Computed values

HSE06 run on galena (PbS) (Fm-3m), interstitial O, with the pure elements as reservoirs (remark: a lower state may be missing; not checked against measurements) finished: E_form (E_F at midgap) = -0.17 eV, ground-state defect charge for E_F − E_V = E_g/2 = -2 e, formation energy (charge 0, Fermi level at VBM) = -0.04 eV, formation energy (charge -2, Fermi level at VBM) = 0.64 eV
HSE06 run on HfZrO₄ (hafnium zirconate) (P2₁), Kᵢ, ordered compound, μ_i set to the pure elements (remark: a lower state may be missing; not checked against measurements) finished: E_form (E_F at midgap) = 5.84 eV, ground-state defect charge for E_F − E_V = E_g/2 = 1 e, formation energy (charge +1, Fermi level at VBM) = 2.97 eV, formation energy (charge 0, Fermi level at VBM) = 7.67 eV